Computed values

We ran r2SCAN+rVV10 on PbSn2O3 [No. 129] and found that its computed maximum gap around the Fermi energy is 0.494 eV and its computed E_gap (HOMO-LUMO) is 0.494 eV.

When a (110) slab of CsCl-type HfRu (film 11.5 angstroms in thickness) is calculated with PBE, the average nearest-neighbor distance is 2.750 angstrom, the slab thickness between the outermost nuclei is 9.181 angstrom and the minimum atomic pair distance r_min is 2.665 angstrom.

When As substituting for S (site 1 of 4) in Cd2Zn3S4Se [R3m] (25% As) is calculated with PBEsol (remark: doubtful), the net spin magnetisation per cell is 0.184 μB and the highest spin magnetic moment among all atomic sites is 0.074 μB.

When a (010) slab of Rb4PdPtC4 [No. 12] (film 5.3 angstroms in thickness) is calculated with HSE06@PBE, the computed lowest direct bandgap is 1.460 eV.